Task: estimate the r2SCAN-D4//ωB97X-D3(BJ) result for the protonolysis reaction Rh(CH$_{2}$CHCH$_{2}$)(CO)$_{2}$(g) + HI(g) → RhI(CO)$_{2}$(g) + CH$_{3}$CHCH$_{2}$(g) (remark: the same calculation in ωB97M-V missed its lab check on transition metals' reaction enthalpies).
Answer: heat of reaction ΔH at 298 K 2.2 kJ/mol